Calculated properties

## CrP3O9 (P2_1/c), T = 600 K
r²SCAN+U results
phonon frequency below which 50% of the heat is carried for a grain size of 100 nm: 77 cm^-1
phonon frequency below which 90% of the heat is carried for a grain size of 100 nm: 347 cm^-1

## Ta3Sb(PO4)6 (R3), at 300 K
r2SCAN results
phonon frequency below which 90% of the heat is carried for a grain size of 100 nm: 200 cm^-1

## Cu2PO4 (P-1), T = 300 K
r2SCAN results
phonon frequency below which 50% of the heat is carried for a grain size of 100 nm: 101 cm^-1

## Sr5V3O12Br (P6_3/m), T = 300 K
r2SCAN results
phonon frequency below which 50% of the heat is carried for a grain size of 100 nm: 51 cm^-1

## K2Zn2Si8O19 (C2), T = 300 K
r2SCAN results
phonon frequency below which 50% of the heat is carried for a grain size of 100 nm: 89 cm^-1

## monoclinic BaCO3, T = 300 K
r2SCAN results
phonon frequency below which 90% of the heat is carried for a grain size of 100 nm: 136 cm^-1

## K2Al2Sb2O7 (P-3m1), T = 300 K
r2SCAN results
phonon frequency below which 90% of the heat is carried for a grain size of 100 nm: 245 cm^-1

## Cu6CrO8 (Pm-3), T = 600 K
r²SCAN+U results
phonon frequency below which 50% of the heat is carried for a grain size of 100 nm: 77 cm^-1
phonon frequency below which 90% of the heat is carried for a grain size of 100 nm: 240 cm^-1

## Lu2(CN2)3 (R-3c), T = 300 K
r2SCAN results
phonon frequency below which 90% of the heat is carried for a grain size of 100 nm: 175 cm^-1

## Zn4B6O13 (I-43m), T = 300 K
r2SCAN results
phonon frequency below which 50% of the heat is carried for a grain size of 100 nm: 105 cm^-1
phonon frequency below which 90% of the heat is carried for a grain size of 100 nm: 534 cm^-1

## stillwellite-type BaBAsO5, T = 300 K
r2SCAN results
phonon frequency below which 50% of the heat is carried for a grain size of 100 nm: 109 cm^-1

## Sr6Al7O16 (I-43d), at 600 K
r2SCAN results
phonon frequency below which 50% of the heat is carried for a grain size of 100 nm: 50 cm^-1
phonon frequency below which 90% of the heat is carried for a grain size of 100 nm: 133 cm^-1

## Gd3Sb5O12 (I-43m), T = 300 K
r2SCAN results
phonon frequency below which 50% of the heat is carried for a grain size of 100 nm: 36 cm^-1
phonon frequency below which 90% of the heat is carried for a grain size of 100 nm: 198 cm^-1

## CaFeSn(PO4)3 (R3c), T = 300 K
r²SCAN+U results
phonon frequency below which 90% of the heat is carried for a grain size of 100 nm: 190 cm^-1

## aragonite-type SrCO3, T = 600 K
r2SCAN results
phonon frequency below which 50% of the heat is carried for a grain size of 100 nm: 85 cm^-1
phonon frequency below which 90% of the heat is carried for a grain size of 100 nm: 852 cm^-1

## AlTa3(PO4)6 (R3), at 300 K
r2SCAN results
phonon frequency below which 50% of the heat is carried for a grain size of 100 nm: 65 cm^-1
phonon frequency below which 90% of the heat is carried for a grain size of 100 nm: 216 cm^-1

## SrSO4 (P6422), at 300 K
r2SCAN results
phonon frequency below which 50% of the heat is carried for a grain size of 100 nm: 62 cm^-1

## RbInP2O7 (P21/c), at 300 K
r2SCAN results
phonon frequency below which 90% of the heat is carried for a grain size of 100 nm: 267 cm^-1

## BaMo2O5(SeO3)2 (Cmc21), at 300 K
r2SCAN results
phonon frequency below which 90% of the heat is carried for a grain size of 100 nm: 310 cm^-1

## Ce2(CN2)NCl (Cmmm), at 600 K
r2SCAN results
phonon frequency below which 90% of the heat is carried for a grain size of 100 nm: 189 cm^-1

## scheelite-type NaTcO4 (I4_1/a), T = 300 K
r2SCAN results
phonon frequency below which 50% of the heat is carried for a grain size of 100 nm: 73 cm^-1
phonon frequency below which 90% of the heat is carried for a grain size of 100 nm: 909 cm^-1

## KHSeO3 (P-1), at 300 K
r2SCAN results
phonon frequency below which 90% of the heat is carried for a grain size of 100 nm: 192 cm^-1

## rhombohedral Fe2(SO4)3, T = 300 K
r²SCAN+U results
phonon frequency below which 90% of the heat is carried for a grain size of 100 nm: 243 cm^-1

## Cr2(CN2)3 (R-3c), T = 300 K
r2SCAN results
phonon frequency below which 50% of the heat is carried for a grain size of 100 nm: 120 cm^-1
phonon frequency below which 90% of the heat is carried for a grain size of 100 nm: 253 cm^-1